Calculated properties

B2GP-PLYP-D3(BJ)//ωB97X-D3(BJ) gives the gas-phase ion-pair formation e⁻ + Rh(C5Me5)(CO) → Rh(CO)⁻ + C5Me5⁺ + e⁻ (remark: not checked against measurements; a ground state's spin is unsure) a thermochemical reaction threshold ΔE(0 K) of 8.44 eV.

r2SCAN+rVV10 gives the reaction O-SiMe3* + Hf(NEtMe)4 → O-Hf(NEtMe)3* + SiMe3(NEtMe) (inhibitor's displacement; following O-H* + SiMe3(NMe2) → O-SiMe3* + HNMe2; the grafted Si is bonded to one O of the surface) on α-cristobalite SiO2(101) with 4.9 single silanols per nm² (1.63 nm² cell) (remark: not checked against measurements; a higher saddle may lie on the way; other bonds change too) an Ea,rev (from adsorbed products) of 2.03 eV.

r2SCAN predicts that Zn on the Ga site in InGaZnO4 (indium gallium zinc oxide) (#10) (ordered cation arrangement, net magnetization 1 μB (q = 0), 0 μB (q = -1)) (remark: such values missed their lab check) has an effective phonon frequency ħΩ for charge state 0 in the 0/-1 configuration coordinate diagram of 28 meV, a relaxation energy in charge state -1, from the equilibrium geometry of charge state 0 of 0.44 eV, a Huang–Rhys factor in charge state -1, starting from the geometry of charge state 0 of 9.1, an effective phonon frequency ħΩ for charge state -1 in the 0/-1 configuration coordinate diagram of 32 meV and a photoluminescence linewidth at 0 K for recombination of a conduction-band electron with the defect in charge state 0 of 0.38 eV.

r2SCAN+rVV10 predicts that monoclinic (P21/c) HfO2 with Ba on 3.12% of the cation sites and compensating vacancies on 1.56% of the O sites (clamped to the polar phase's (111) plane at 0% biaxial strain, in its own lowest orientation, one quasi-random Hf31BaO63 cell) (remark: not checked against measurements; the monoclinic phase is strongly distorted) has a shortest cell edge in the pseudocubic setting of 5.073 Å, a middle pseudocubic lattice parameter of 5.159 Å and a largest of the three pseudocubic cell lengths of 5.410 Å.

r2SCAN ΔSCF on r2SCAN+rVV10 geometries gives a Cl atom (in Cl2Ti; bonded to Ti, and to Ir of the surface) of the adsorbed product of the step TiCl3* → TiCl2* + Cl* (earlier: TiCl4 dissociates at its bond to Cl) on bare (111)-oriented iridium surface (θ = 0.98 nm⁻²) (remark: not checked against measurements; the product may have lower forms) a Cl 2p3/2 binding energy shift relative to Cl bonded to Ti in gas-phase TiCl4 (work function of the adsorbate-free surface added) of -1.92 eV, an initial-state contribution to the Cl 2p3/2 core-level shift relative to Cl bonded to Ti in gas-phase TiCl4, with the work function of the adsorbate-free surface added of 0.56 eV and a screening term in ΔEB(Cl 2p3/2) relative to Ti-bound Cl in TiCl4(g), with the adsorbate-free work function φ added to the Fermi-referenced EB of -2.48 eV.

r2SCAN with HSE06 band edges predicts that As on the O site in monoclinic hafnium(IV) oxide (4e Wyckoff site with mixed coordination by hafnium (3) and oxygen (1), ⟨d⟩ = 2.19 Å over all neighbours) (remark: a charge may not be stable; the host's gap may be too narrow; this method missed its lab check) has a triple donor level (+3/+2) above Ev of 2.48 eV, a triple donor level (+3/+2) below Ec of 3.20 eV, a double donor level (+2/+1) above Ev of 2.67 eV and a double donor level (+2/+1) below Ec of 3.01 eV.

RPBE gives the W–vacancy pair (W_Nb–V_Nb) in Nb (columbium) (ground-state configuration along the migration path) (remark: a rival form or path lies close; the same calculation in PBEsol missed its lab check) a relaxation volume ΔV_rel of -10.2 Å3.

ωB97M-V//ωB97X-D3(BJ) gives gaseous SnCl3(NC4H8) (name: trichloro(pyrrolidino)tin) (remark: not checked against measurements) a vertical ionization potential of 8.90 eV, a vertical electron affinity of 0.49 eV, an electron affinity (adiabatic) of 2.00 eV and a VDE (anion) of 3.37 eV.

PBE0-D3(BJ) predicts that gaseous YF3 has a molecular dipole of 0.00 D, an orbital energy of the HOMO of -10.54 eV, a theoretical H-L gap of 8.27 eV, a ZPE correction to the electronic energy of 12.4 kJ mol⁻¹, a standard molar entropy at 298 K of 311 J/(mol K) and a harmonic vibrational frequency of the most intense IR band of 589 cm-1.

r2SCAN gives an O atom (bonded to 3 In; 3.85 Å from the defect) at an O vacancy (charge 0; the missing O was bonded to 2 In and 1 Ga; nearest metals In at 1.6 Å, In at 1.8 Å, In at 2.7 Å, Ga at 2.8 Å and Ga at 3.4 Å) in amorphous In-Ga-Zn oxide (In:Ga:Zn = 2:1:1) (remark: such values missed their lab check; a learned potential made the glass) an electric quadrupole coupling constant C_Q of the O-17 nucleus of 3.56 MHz and an EFG asymmetry parameter η of 0.82.

CCSD(T)//ωB97X-D3(BJ) predicts that the gas-phase dissociative ionization e⁻ + SiH3(NEt2) → SiH2(NEt2)⁺ + H + 2 e⁻ (remark: not checked against measurements) has a thermochemical reaction threshold ΔE(0 K) of 9.86 eV.

r2SCAN-D4//ωB97X-D3(BJ) gives the gas-phase dissociative ionization e⁻ + IMe → C4H5N2⁺ (SMILES C[N+]1=[C-][N]C=C1) + CH3 + 2 e⁻ (parent molecule: 1,3-dimethylimidazol-2-ylidene) a thermochemical reaction threshold ΔE(0 K) of 11.27 eV.

r2SCAN predicts that a Zn atom (with a share of the trapped electrons; neighbours O at 2.02, 2.05 and 2.07 Å; nearest metal Zn at 2.51 Å; 5.13 Å from the defect) at interstitial H (charge -1; as a hydroxyl; nearest metals Zn at 2.5 Å, Zn at 2.6 Å, Zn at 2.7 Å, Ga at 2.8 Å and Ga at 2.8 Å) in amorphous In-Ga-Zn-O (In:Ga:Zn = 1:3:6) (remark: a learned potential made the glass; metals trap two of the electrons, and in HSE06 such forms are almost never as stable as charge +1) has an excess s-electron population in the atomic sphere over that of the same atom in the absence of the defect of 0.07.

r2SCAN with semicore states gives an In atom (bonded to 7 O at 2.03 to 2.64 Å) in amorphous In-Ga-O with In:Ga = 3:1 (pristine, quenched model 2) (remark: such values missed their lab check, which had only other elements; a learned potential made the glass) a quadrupole coupling constant C_Q of ¹¹⁵In of -314 MHz.

transition-state theory on rev-vdW-DF2//r2SCAN+rVV10 gives the reaction [C2H6N]* + Hf(OiPr)4 → OiPr* + [C2H6N]Hf(OiPr)3 (Hf(OiPr)4 = tetraisopropoxohafnium) at a full inhibitor layer of bis(dimethylamino)dimethylsilane (bound by SiMe2(NMe2)2 → SiC4H12N* + C2H6N*; 1.3 per nm²) on bare W(110) (1.48 nm² cell, gas at 10 Pa) (remark: not checked against measurements; from a constrained structure, not a true saddle; with estimated vibrations) a log k (base 10, k in s⁻¹) for the surface reaction from the adsorbed state at 250 °C of -10.0.

r2SCAN+rVV10 gives a shorted capacitor of polar (Pca21) Hf0.5Zr0.5O2 (001) between VN(110) electrodes (8 cation planes thick, ordered alloy, rock-salt VN strained to fit the film, single domain, polarization counted from cubic fluorite, at the interface that the polarization points away from) (remark: not checked against measurements; the electrode is strained by up to 6.4%; an electrode reconstructed; an interface reacted; the film reconstructed here) an areal number density of film O to electrode V contacts of 16.4 per nm², a shortest distance from a film oxygen atom to an electrode vanadium atom of 1.92 Å, an average length of interfacial contacts between O atoms of the film and V atoms of the electrode of 2.07 Å, an areal number density of film Zr to electrode N contacts of 5.0 per nm², a minimum Zr(film)–N(electrode) interatomic distance d_min of 1.95 Å and an average length of interfacial contacts between Zr atoms of the film and N atoms of the electrode of 2.31 Å.

scalar-relativistic r2SCAN gives an isolated pair of neutral Se and Y atoms (lowest electronic state found) a HOMO energy at 0.7 Å of -3.72 eV, a HOMO energy at 0.8 Å of -3.21 eV, a HOMO energy at 0.9 Å of -2.68 eV, a HOMO energy at 1 Å of -3.30 eV, a HOMO energy at 1.1 Å of -3.42 eV and a HOMO energy at 1.2 Å of -3.17 eV.

harmonic transition-state theory on RPBE//rev-vdW-DF2 predicts that the surface dissociation step CO(ad) → C(ad) + O(ad) on CoSi(100), Co/Si termination has a log10(k1/s⁻¹), forward step, T = 200 °C of -19.7, a log10(k1/s⁻¹), forward step, T = 300 °C of -14.1, a log10(k1/s⁻¹), forward step, T = 400 °C of -10.3 and a log10 of the probability of reaction per surface impingement from the gas at 300 °C of -15.4.

r2SCAN molecular dynamics predicts that the recoil ejection of F from the surface of (100)-oriented Si slab with a 2×1 reconstruction and every dimer atom singly terminated by F (kick 25° from the outward normal at a random open azimuth to the F atom, which has 1 F-Si bond to the surface and is outermost, 1.18 nm² cell at 0 K) (remark: this method missed its lab check on differences between elements' cohesive energies) has a recoil energy threshold of 7.33 eV and a ratio of the threshold recoil energy Tth to the fixed-atom removal energy E_rem of 1.28.

r2SCAN-D4//ωB97X-D3(BJ) gives the gas-phase DEA channel SbH2(CH=CH2) + e⁻ → C2H3⁻ + SbH2 (remark: not checked against measurements) a thermochemical reaction threshold ΔE(0 K) of 2.04 eV.

rev-vdW-DF2 gives W-site Ti in free-standing 2H-WS2 single layer a q at EF = E_VBM + Eg/2 of -1 e.

HSE06 ΔSCF on r2SCAN+rVV10 geometries gives an Ir atom (bonded to 9 C) of gaseous (1,5-cyclooctadiene)(ethylcyclopentadienyl)iridium (Ir(EtCp)(cod)) (free molecule) (remark: its lab check passed, but lacked some of these elements; less sure for a transition metal in a compound) a core-level Ir 4f7/2 binding-energy shift (relative to Ir bonded to 6 O in gaseous Ir(acac)3) of -1.07 eV.

r2SCAN-D4//rev-vdW-DF2 predicts that solid Co(C8H12)(C7H7O) (C8H12 has SMILES CC1=C(C)C(C)=C1C, C7H7O has SMILES CC([O-])=C1C=CC=C1) (molecular crystal, SG P-1, 2 f.u./primitive cell) (remark: the same calculation in rev-vdW-DF2 missed its lab check on differences between like compounds) has an electronic energy change on sublimation (no vibrational terms) of 100.6 kJ mol⁻¹, a latent heat of sublimation at 298 K, estimated by subtracting 2RT from the static energy of 95.7 kJ mol⁻¹ and a D4 London dispersion contribution to the sublimation energy (no vibrations) of 59.5 kJ mol⁻¹.

LAK on r2SCAN geometries predicts that heavily molybdenum-doped ZnO (P63mc, 2.78% of the zinc replaced, 1.2×10²¹ dopant atoms/cm³) (periodic dopant array, charge state q = 0, cell fixed to the undoped r2SCAN lattice, local symmetry 3m, no SOC) (remark: not checked against measurements) has an EF relative to the CB edge (undoped host, equal number of excess electrons, jellium countercharge) of 1.653 eV.

ωB97X-D3(BJ) predicts that the gas-phase conversion of Hf(CH3O)4 to Hf(CH3O)3(SiH3) via silylation by SiH4 with release of CH3OH has a Hf-Si bond length in the first product (bond formed by the reaction) of 2.73 Å, a Mayer bond order (MBO) of the newly formed Hf–Si bond in the first product of 0.85, a partial atomic charge (Hirshfeld) on Hf in product 1 of 0.76 e, a r_H–O (new bond in product 2) of 0.96 Å and a BO_Mayer(H–O) of the new bond in product 2 of 0.98.

scalar-relativistic r2SCAN predicts that an isolated neutral Na–Cr atom pair (lowest state found, V(r)/(Z_1Z_2e²/4πε_0r)) (remark: not checked against measurements) has a ratio of the interatomic potential to the unscreened nuclear Coulomb repulsion at 0.15 Å of 0.365, a ratio of the interatomic potential to the unscreened nuclear Coulomb repulsion at 0.2 Å of 0.277, a ratio of the interatomic potential to the unscreened nuclear Coulomb repulsion at 0.25 Å of 0.217, a ratio of the interatomic potential to the unscreened nuclear Coulomb repulsion at 0.3 Å of 0.176, a ratio of the interatomic potential to the unscreened nuclear Coulomb repulsion at 0.35 Å of 0.145 and a ratio of the interatomic potential to the unscreened nuclear Coulomb repulsion at 0.4 Å of 0.115.

r2SCAN predicts that RuAl(110) surface, CsCl prototype, beneath a thin TiN film quenched from the melt (44×10¹⁸ atoms/m² layer, arithmetic mean of 2 samples, lateral supercell area 101 Å²) (remark: a learned potential made the layer) has a mean Al-Ti bond length between added atoms and substrate of 2.85 Å, a mean Ru-N bond length between added atoms and substrate of 2.12 Å and a mean Ru-Ti bond length between added atoms and substrate of 2.91 Å.

HSE06 gives Sb on the N site in beta-trisilicon tetranitride (charge -3, spin 1/2, on the N site with 3 Si at a mean 1.74 Å, about C1 symmetry, nucleus: Si with 3 N at 1.78 to 1.84 Å and 1 Sb at 2.49 Å, 2.49 Å from the atom with the most spin) (remark: this charge is never the stable one; the isotropic part lacks core polarization) a ²⁹Si a_iso of -84.7 MHz and a ²⁹Si anisotropic HFCC A_aniso (A∥ = A_iso + 2A_aniso) of -14.6 MHz.

LAK on r2SCAN geometries predicts that an O atom (bonded to 2 In and 1 Ga; 3.94 Å from the defect) at interstitial H (charge -1; as H on metal; nearest metals In at 1.8 Å, Ga at 2.1 Å, Ga at 3.1 Å, Ga at 3.4 Å and Ga at 3.7 Å) in amorphous In-Ga-O with In:Ga = 1:2 (remark: such values missed their lab check; a learned potential made the glass; usually not the lowest form at this charge) has an electric quadrupole coupling constant C_Q of the O-17 nucleus of 5.21 MHz.

RPBE on rescaled r2SCAN geometries predicts that F at an interstitial site in NbAl3 (niobium trialuminide) (#139) (p(F2) = 1 bar, compound formation neglected) (remark: not checked against measurements; beyond the dilute limit, so only a formal value) has a log₁₀ solubility of F (F/host atomic ratio) at 100 °C of -1.6.

r2SCAN+rVV10 predicts that the SiH3Cl adsorption complex on fully NH-terminated TiN(111), the NH sitting in the following N layer positions (molecular adsorption, coverage 1.08 nm⁻²) (remark: not checked against measurements; an idealized termination) has an adsorption energy E_ads (negative = exothermic) of -0.29 eV.

PBEsol + non-self-consistent spin-orbit coupling gives a free-standing 1.18 nm thick (100) film of Pt (Fm-3m) (6 atomic layers, 300 K, current along [001]) (remark: not checked against measurements) a width-normalised Sharvin conductance GSh/W of 19.2 G₀/nm, a ballistic Landauer conductance per cross-sectional area G/A of 1.27 ×10¹⁵ S/m², a Sharvin conductance per unit area relative to the bulk value of 0.719 and a CRTA conductivity divided by the bulk value at identical τ of 0.539.